thermal atomic layer deposition of Ir on Ir(111) from Ir(CH2CHCH2)(CO)3 and O3, with Ir(CH2CHCH2)(CO)3 dosed first, doses: 10 Pa for 2 s then 100 Pa for 10 s, with 5 s purges by a mean-field microkinetic model on r2SCAN+rVV10//rev-vdW-DF2 (worse than guessing on published processes) (remark: this model missed its lab check; the model has no sink for the precursor's carbon, so any that stays limits growth; saturation is unsure, as dense layers rebuild the surface; unlimited, CVD-like growth from an endless supply of gas, with solid C favoured) => net Ir growth per cycle (200 °C) 110 atoms/nm², net Ir growth per cycle (400 °C) 220 atoms/nm²